First-principles data

amorphous InGaZnO4 of low density (4.75 g/cm³), O atom (bonded to 1 In, 1 Ga and 1 Zn; 2.80 Å from the defect) at an O vacancy holding one H (charge -1; as H on metal; the missing O was bonded to 2 In and 1 Ga; nearest metals Ga at 1.9 Å, In at 2.0 Å, In at 3.1 Å, Zn at 3.1 Å and In at 3.8 Å) | DFT-r2SCAN (remark: such values missed their lab check; a learned potential made the glass; it may ionize in a larger cell; metals trap two of the electrons, and in HSE06 such forms are almost never as stable as charge +1) | ¹⁷O QCC (C_Q): 4.80 MHz | electric field gradient asymmetry parameter: 0.67
amorphous 1:1:4 indium-gallium-zinc oxide, O atom (bonded to 2 Ga and 1 Zn; 2.90 Å from the defect) at an O vacancy (charge 0; the missing O was bonded to 2 Ga and 1 Zn; nearest metals Ga at 1.4 Å, Ga at 1.6 Å, Zn at 1.7 Å, Ga at 3.1 Å and Ga at 3.5 Å) | LAK on r²SCAN geometries (remark: such values missed their lab check; a learned potential made the glass) | ¹⁷O QCC (C_Q): 4.11 MHz
amorphous 2:1:1 indium-gallium-zinc oxide, O atom (bonded to 1 In, 1 Ga and 2 Zn; 3.73 Å from the defect) at interstitial H (charge -1; as a hydroxyl; nearest metals Ga at 2.4 Å, In at 2.7 Å, In at 2.9 Å, Zn at 2.9 Å and In at 3.1 Å) | HSE06 on r²SCAN geometries (remark: such values missed their lab check; a learned potential made the glass; the structure isn't a minimum in HSE06; it may ionize in a larger cell; metals trap two of the electrons, and in HSE06 such forms are almost never as stable as charge +1; includes a lasting rearrangement of the glass) | ¹⁷O QCC (C_Q): 2.95 MHz
amorphous In-Ga-Zn oxide (In:Ga:Zn = 1:1:2), O atom (bonded to 2 In and 2 Zn; 2.65 Å from the defect) at interstitial H (charge -1; as H on metal; nearest metals Zn at 1.7 Å, Zn at 1.7 Å, Ga at 2.5 Å, Zn at 3.0 Å and Ga at 3.2 Å) | HSE06 on r²SCAN geometries (remark: such values missed their lab check; a learned potential made the glass; usually not the lowest form at this charge; the sign means little, as η is near 1) | ¹⁷O QCC (C_Q): 2.28 MHz
amorphous indium gallium oxide with an atomic In:Ga ratio of 1:1, O atom (bonded to 3 Ga; 2.83 Å from the defect) at an O vacancy holding one H (charge -1; as H on metal; the missing O was bonded to 2 In and 1 Ga; nearest metals Ga at 1.7 Å, In at 2.3 Å, In at 2.4 Å, Ga at 3.1 Å and In at 3.2 Å) | LAK on r²SCAN geometries (remark: such values missed their lab check; a learned potential made the glass; metals trap two of the electrons, and in HSE06 such forms are almost never as stable as charge +1) | ¹⁷O QCC (C_Q): 5.05 MHz
amorphous 5:1:6 indium-gallium-zinc oxide, O atom (bonded to 2 In and 1 Zn; 3.80 Å from the defect) at an O vacancy (charge +2; the missing O was bonded to 2 In and 2 Zn; nearest metals Zn at 2.3 Å, In at 2.4 Å, Zn at 2.5 Å, In at 2.6 Å and Zn at 3.0 Å) | HSE06 on r²SCAN geometries (remark: such values missed their lab check; a learned potential made the glass) | ¹⁷O QCC (C_Q): -2.85 MHz
amorphous In-Ga oxide (In:Ga = 1:2), O atom (bonded to 1 In and 2 Ga; 3.96 Å from the defect) at interstitial H (charge -1; as H on metal; nearest metals In at 1.9 Å, In at 1.9 Å, Ga at 2.7 Å, Ga at 2.8 Å and Ga at 3.3 Å) | LAK on r²SCAN geometries (remark: such values missed their lab check; a learned potential made the glass; usually not the lowest form at this charge) | ¹⁷O QCC (C_Q): 4.77 MHz
amorphous In-Ga-Zn oxide (In:Ga:Zn = 1:3:2), O atom (bonded to 1 In and 2 Ga; 2.25 Å from the defect) at an O vacancy (charge +2; the missing O was bonded to 1 In and 2 Ga; nearest metals Ga at 2.2 Å, In at 2.6 Å, Ga at 3.0 Å, Zn at 3.4 Å and In at 3.5 Å) | DFT-r2SCAN (remark: such values missed their lab check; a learned potential made the glass; includes a lasting rearrangement of the glass; the sign means little, as η is near 1) | ¹⁷O QCC (C_Q): 4.55 MHz | electric field gradient asymmetry parameter: 0.91